crystal & symmetry & system & theory & remark & result \\
\hline
CdSr₂Sb₂ & #36 & - & B3LYP+SOC & - & average volume per atom 35.7 Å³ per atom \\
PbSnBeMgP₂As₂ & #1 & - & r2SCAN & - & Pb–neighbour distance averaged over the 4 closest atoms 2.690 angstrom \\
Pt₂Sn₂S₄TeSe₃ & #8 & - & rev-vdW-DF2 & doubtful & CBM effective mass 0.61 m_0 \\
Au₂Pt₂Mo & #164 & - & HSE06 & without LO-TO splitting & maximum zone-center phonon frequency (no LO-TO splitting) 247 cm^-1 \\
Zr2MgIn & Pmmm & on the lattice of Zr2ZnIn & LDA & - & density of states within about 0.2 eV of the Fermi energy 0.749 states/eV per atom; average electron speed at the Fermi level 3.267 10⁵ m/s \\
Sc2RuNi & Fm-3m & - & HSE06 & doubtful: it includes the strain energy of another functional's geometry & E_f -0.68 eV atom⁻¹ \\
Ba2Ga2TaNbO10 & P-1 & +2.4% biaxial strain in the (001) plane & PET-OMAD-S (machine-learned potential) & - & average volume per atom 14.7 Å³ per atom \\
NbV₄Si₄ & #87 & - & WC & - & density of states within about 0.2 eV of the Fermi energy 0.851 states/eV per atom \\
La₅C & #166 & - & PBEsol & - & C33 53.63 GPa; C44 6.71 GPa; Poisson's ratio (Hill) 0.299; longitudinal wave speed c_L in a polycrystal 2.801 km/s; shear sound speed (polycrystalline) 1.499 km/s; Θ_D (elastic) 159.7 K \\
Zn₂BaGeSi & #107 & - & PBEsol & - & lowest zone-centre optic mode frequency (negative when imaginary) 52.39 cm^-1; phonon resistivity ρ_ph perpendicular to c at T = 300 K 24.32 μΩ·cm; phonon contribution to the c-axis resistivity at 300 K 39.10 μΩ·cm; λ_ep 0.319; electron mean free path at 300 K 10.78 nm \\
Y₆Ge₂Te₃Se & #5 & - & LDA & - & density of states within about 0.4 eV of the Fermi energy 0.341 states/eV per atom \\
Ag2LiGaF6 & Fm-3m & - & PBEsol & - & Poisson's ratio (Hill) 0.330; longitudinal wave speed c_L in a polycrystal 4.315 km/s; shear sound speed (polycrystalline) 2.173 km/s; Θ_D (elastic) 320.6 K \\